DFT results

With HISS, we obtain for magnesium substituting for aluminum in rhombohedral lanthanum aluminate in R-3c, rhombohedral (spin-polarized, total moment 1 μB at charge state 0 and 0 μB at charge state -1) a mass-weighted displacement ΔQ between the charge states (0/-1) of 2.82 amu^½ Å and a largest displacement of an atom between the charge states (0/-1) of 0.20 Å.